Cd2AsI in I-42d by HSE06+D3 => calculated E_g^dir 1.56 eV, calculated electronic band gap E_g with SOC included 1.39 eV, density ρ 5.47 g/cc, decomposition energy (negative if stable) 28 meV per atom
RbSn3Sb3 in Cmc21 by phonons at Γ and the response to a field (r2SCAN) => AMSET input static dielectric constant ε_0 14.8, effective polar optical phonon energy 9 meV
vanadium oxyhydroxide in R3m, #160 by r2SCAN+rVV10 => density ρ 3.91 g/cc, decomposition energy (negative if stable) 48 meV per atom, E_coh 5.31 eV/atom; vs expt.: VO(OH) (montroseite, Pnma): density = 4 g/cm³
CdAl30SiSb32 in P-42m, #111 by r2SCAN+rVV10 => magnetic moment per atom 0.0 Bohr magnetons per atom
CaNiO2 in R-3m, #166 by DFT (r2SCAN) => density ρ 4.92 g/cc, decomposition energy (negative if stable) 59 meV per atom, E_coh 5.24 eV/atom
TlBi3 in Pm-3m by r2SCAN+rVV10 => calculated VBM–CBM gap 0.0 eV
K3CuO2 in Ibam, #72 by r2SCAN+U => calculated E_g^dir 2.14 eV
MgAl2TiN4 in Pmn2_1, #31 by r2SCAN, of the electrons alone, at long wavelengths => linear birefringence 0.092, refractive index n 2.261
SnGeO3 in R-3, #148 by MPB, on r2SCAN+rVV10 with the gap of HSE06 => minimum pitch between two waveguides at 633 nm 948 nm
CaMn4O5(120) surface in I-4, #82 by r2SCAN+U => surface energy γ 1.1 J/m²
BaSr3Zn4Sn19 in R3 by r2SCAN+rVV10 => incompressibility 43 GPa
LaY3Rh3PtSbTe3(120) surface in Amm2, #38 by r2SCAN+rVV10 => surface energy γ 1.2 J/m²
ordered ZnHf0.5Ti0.5N2 in Pc, #7 by a fit to the RPA's screening (on r2SCAN's bands) => inverse screening radius 1.42 Å⁻¹
CsRbCd3Te4(100) surface in Ima2, #46 by r2SCAN+rVV10 (remark: may be polar) => surface energy γ 0.7 J/m²
ScNbB2 in Amm2, #38 by DFT (PBEsol) => mean atomic volume 12 A^3/atom
Zn2Al7Zr21N33 in Cm, #8 by DFT (r2SCAN) => density ρ 5.83 g/cc, decomposition energy (negative if stable) 64 meV per atom, E_coh 6.53 eV/atom, total DOS at the Fermi energy 0.20 per eV per atom
V6Cr6Ge3Si in Pa-3 by DFT (r2SCAN) => max. atomic moment 0.87 μB, net magnetization 0.07 T, spin polarization ratio at the Fermi energy (absolute value) 7 %
Ni3Pt3Rh4Ir2O18 in P3, #143 by r2SCAN+U => density ρ 9.62 g/cc, decomposition energy (negative if stable) 118 meV per atom
Bi2GaO6 in P42/mnm by DFT (r2SCAN) => optical transmission window width above the lowest-energy plasmon 1.28 eV, hyperbolic bandwidth 0.00 eV, C*_ab 12, L* 47, a* -5, b* -11
CuO in P2/m by r2SCAN+U => E_f -0.8 eV/atom; vs expt.: CuO (C2/c): formation enthalpy = -162 kJ/mol, or -0.83951 eV/atom (single crystal, 298.15 K)
ordered Cd0.25Zn0.75Sb2 in C2, #5 by DFT (r2SCAN) => shear modulus G 22 GPa, elastic modulus (E) 57 GPa
zirconium ditelluride in R-3m, #166 by r2SCAN+D4 => b* 13, lowest plasma energy ħω_p over all polarisations 0.64 eV, second-highest principal plasma energy divided by the highest 1, fraction of incident solar radiation absorbed by a flat surface 59 %, negative of the ratio of the real to the imaginary part of the permittivity at 633 nm 0.17, reflectance R at λ = 633 nm 48 %
NpWO6 in Pc, #7 by HSE06, on the structure from r2SCAN+U, of the electrons alone, at long wavelengths => linear birefringence 0.326, refractive index n 2.140
Mg11SnAs8 in P-3m1, #164 by r2SCAN+rVV10 => calculated VBM–CBM gap 1.1 eV
LaLu3Te6 in C2/m, (10-1) surface by DFT (r2SCAN) => surface energy γ 0.4 J/m²
Ti8CN6 in Fm-3m, #225 by DFT (r2SCAN) => density ρ 5.22 g/cc, decomposition energy (negative if stable) 2 meV per atom, E_coh 6.68 eV/atom, total DOS at the Fermi energy 0.45 per eV per atom
magnesium cyanamide in R-3m, #166 by r2SCAN+rVV10 => magnetic moment per atom 0.0 Bohr magnetons per atom
GeSi4C5 in I-4 by DFT (r2SCAN) => mean atomic volume 11 A^3/atom
Al6WO12(0001) surface in R-3, #148 by DFT (r2SCAN) => surface energy γ 1.1 J/m²
BaPbTi2O6 in I4mm, #107 by DFT (r2SCAN) => E_f -3.0 eV/atom
ThPaSbTe in P4/nmm, #129 by hybrid DFT (HSE06) => calculated VBM–CBM gap 0.0 eV
corundum-type gallium(III) oxide, temperature: 300, bands: hse06, carriers: electrons, doping: 19 by strained cells' levels (r2SCAN, without spin-orbit coupling) => electron deformation potential 10.2 eV